Ta8AlGaGe2 in P422, biaxial ε_∥ = -1.2%, (001) plane
functional: DFT-PBEsol
frequency of the lowest Γ-point optical mode (negative values denote imaginary frequencies): 92.52 1/cm

α′-Ag3In
functional: DFT-PBEsol
frequency of the lowest Γ-point optical mode (negative values denote imaginary frequencies): 97.20 1/cm

Cu2ZrAs2 in P-3m1
functional: SG4
frequency of the lowest Γ-point optical mode (negative values denote imaginary frequencies): 85.72 1/cm

CoIrGe2 in Pmn2_1, uniaxial strain ∥ [010]: +2%, transverse dimensions constant
functional: DFT-PBEsol
frequency of the lowest Γ-point optical mode (negative values denote imaginary frequencies): 78.62 1/cm

AgIn2 in Fm-3m
functional: DFT-r2SCAN
frequency of the lowest Γ-point optical mode (negative values denote imaginary frequencies): 103.1 1/cm
λ_ep: 0.503
electron mean free path λ (300 K): 12.49 nm

Sn3TeSe5 in R3
functional: r2SCAN+rVV10
frequency of the lowest Γ-point optical mode (negative values denote imaginary frequencies): 58.37 1/cm

manganese titanate-I
functional: DFT-PBEsol
frequency of the lowest Γ-point optical mode (negative values denote imaginary frequencies): 161.0 1/cm

InAl4P5 in R3m, at a pressure of 1.5 GPa
functional: PET-OMAD-S (machine-learned potential)
frequency of the lowest Γ-point optical mode (negative values denote imaginary frequencies): 47.06 1/cm

Cu2ZnSiS2Te2 in C2, -1.5% biaxial strain in the (001) plane
functional: DFT-r2SCAN
frequency of the lowest Γ-point optical mode (negative values denote imaginary frequencies): 67.03 1/cm

SnGe5Si2 in Cmm2
functional: PET-OMat-S (machine-learned potential)
frequency of the lowest Γ-point optical mode (negative values denote imaginary frequencies): 63.22 1/cm

TiWPtAl3 in Amm2
functional: PET-OMat-S (machine-learned potential)
frequency of the lowest Γ-point optical mode (negative values denote imaginary frequencies): 103.5 1/cm

YNi3Mn2 in P6/mmm
functional: DFT-HSE06
frequency of the lowest Γ-point optical mode (negative values denote imaginary frequencies): -29.73 1/cm

Rh5Pb3 in Cmmm
functional: DFT-HSE06
frequency of the lowest Γ-point optical mode (negative values denote imaginary frequencies): 71.48 1/cm

delta-Al3Ni2, -2% axial strain in the [11-20] direction
functional: DFT-PBEsol
frequency of the lowest Γ-point optical mode (negative values denote imaginary frequencies): 202.2 1/cm

Zn3Si in Pmm2
functional: DFT-PBEsol
frequency of the lowest Γ-point optical mode (negative values denote imaginary frequencies): 19.97 1/cm

SrAuIn2Ge in I4mm
functional: PET-OMat-S (machine-learned potential)
frequency of the lowest Γ-point optical mode (negative values denote imaginary frequencies): 50.09 1/cm

Ni3Zn3Ge in R-3m
functional: DFT-PBEsol
frequency of the lowest Γ-point optical mode (negative values denote imaginary frequencies): 82.64 1/cm
phonon contribution to the basal-plane electrical resistivity at room temperature: 17.70 μΩ cm
phonon-limited electrical resistivity ρ_c at room temperature: 16.02 μΩ cm
λ_ep: 0.382
electron mean free path λ (300 K): 6.272 nm

NiCuAg3 in Cm, at a pressure of 4 GPa
functional: DFT-r2SCAN
frequency of the lowest Γ-point optical mode (negative values denote imaginary frequencies): 106.7 1/cm

Hf3ZrSn2 in P-4m2, -1.5% biaxial (001) strain at constant perpendicular cell length
functional: DFT-r2SCAN
frequency of the lowest Γ-point optical mode (negative values denote imaginary frequencies): 64.73 1/cm

Ti2Ag in I4/mmm, uniaxial strain ∥ [001]: -1.5%, transverse dimensions constant
functional: DFT-r2SCAN
frequency of the lowest Γ-point optical mode (negative values denote imaginary frequencies): 135.7 1/cm

CdAl3N in Pm-3m, on the lattice of CdSc3N
functional: DFT-HSE06
frequency of the lowest Γ-point optical mode (negative values denote imaginary frequencies): -257.3 1/cm

SnGe3 in Cmcm
functional: DFT-r2SCAN
remark: metallic, and in good metals electrons carry most of the heat; the lattice part leaves out scattering by electrons, so may be too high
frequency of the lowest Γ-point optical mode (negative values denote imaginary frequencies): 49.44 1/cm
lattice thermal conductivity (κ_xx + κ_yy + κ_zz)/3 at room temperature: 28.27 W m⁻¹ K⁻¹
direction-averaged lattice contribution to the thermal conductivity at room temperature with every element isotopically pure: 30.82 W m⁻¹ K⁻¹

RaMgPH in P3m1, biaxial ε_∥ = -1%, (0001) plane
functional: DFT-HSE06
frequency of the lowest Γ-point optical mode (negative values denote imaginary frequencies): 119.9 1/cm

SAt in P-1, on the lattice of SeAt
functional: rVV10
frequency of the lowest Γ-point optical mode (negative values denote imaginary frequencies): -44.81 1/cm